DFT results

According to r²SCAN, a neutral vanadium monovacancy (v_V) in VNb3Ta2C3 (P3m1) (36 atoms/cell) has an average outward displacement of the defect's nearest neighbors of 0.088 Å and a displacement d_max of the most displaced host atom of 0.117 Å.

According to rMS-RPBEl, the (10-10) surface of Li2BaMg2Si2 (R-3m) (3.9 Å film) has a mean density of states in a window of roughly ±0.2 eV centred on EF of 0.336 states/eV per atom.